Calculated properties

Within scalar-relativistic r2SCAN, an isolated Cl⁰–Ru⁰ atom pair (for the lowest-energy unrestricted determinant found) is found to have a number of excess majority-spin electrons at a distance of 0.25 Å of 3, a number of excess majority-spin electrons at a distance of 0.4 Å of 1, a number of excess majority-spin electrons at a distance of 0.45 Å of 1, a number of excess majority-spin electrons at a distance of 0.5 Å of 1, a number of excess majority-spin electrons at a distance of 0.6 Å of 1 and a number of excess majority-spin electrons at a distance of 0.7 Å of 1.
Within scalar-relativistic CCSD(T), an isolated Cl⁰–Re⁰ atom pair (for the lowest-energy unrestricted determinant found) (remark: unlike r2SCAN's) is found to have a number of excess majority-spin electrons at a distance of 1.4 Å of 0.00.
Within scalar-relativistic Hartree-Fock, an isolated pair of neutral Sr and La atoms (lowest electronic state found, spin-unrestricted) (remark: unlike r2SCAN's) is found to have a number of excess majority-spin electrons at a distance of 0.5 Å of 3, a number of excess majority-spin electrons at a distance of 0.6 Å of 1, a number of excess majority-spin electrons at a distance of 1.2 Å of 3 and a number of excess majority-spin electrons at a distance of 1.6 Å of 5.
an isolated Sc⁰–Re⁰ atom pair (for the lowest-energy unrestricted determinant found) was studied in scalar-relativistic r2SCAN, where its number of excess majority-spin electrons at a distance of 0.3 Å equals 2, its number of excess majority-spin electrons at a distance of 0.35 Å equals 0.00, its number of excess majority-spin electrons at a distance of 0.4 Å equals 0.00, its number of excess majority-spin electrons at a distance of 0.45 Å equals 0.00, its number of excess majority-spin electrons at a distance of 0.5 Å equals 0.00 and its number of excess majority-spin electrons at a distance of 0.6 Å equals 0.00.
an isolated V⁰–Hf⁰ atom pair (for the lowest-energy unrestricted determinant found) was studied in scalar-relativistic Hartree-Fock (remark: unlike r2SCAN's), where its number of excess majority-spin electrons at a distance of 1.3 Å equals 3, its number of excess majority-spin electrons at a distance of 1.4 Å equals 3 and its number of excess majority-spin electrons at a distance of 1.5 Å equals 3.
an isolated Sn⁰–I⁰ atom pair (for the lowest-energy unrestricted determinant found) was studied in scalar-relativistic Hartree-Fock (remark: unlike r2SCAN's), where its number of excess majority-spin electrons at a distance of 0.8 Å equals 5.
Within scalar-relativistic Hartree-Fock, an isolated Ni⁰–Xe⁰ atom pair (for the lowest-energy unrestricted determinant found) (remark: unlike r2SCAN's) is found to have a number of excess majority-spin electrons at a distance of 0.4 Å of 2, a number of excess majority-spin electrons at a distance of 1.6 Å of 2, a number of excess majority-spin electrons at a distance of 1.8 Å of 2 and a number of excess majority-spin electrons at a distance of 2 Å of 2.
an isolated pair of neutral O and Sb atoms (lowest electronic state found, spin-unrestricted) was studied in scalar-relativistic r2SCAN, where its number of excess majority-spin electrons at a distance of 0.5 Å equals 3, its number of excess majority-spin electrons at a distance of 0.6 Å equals 3, its number of excess majority-spin electrons at a distance of 0.7 Å equals 1, its number of excess majority-spin electrons at a distance of 0.8 Å equals 1, its number of excess majority-spin electrons at a distance of 0.9 Å equals 3 and its number of excess majority-spin electrons at a distance of 1 Å equals 3.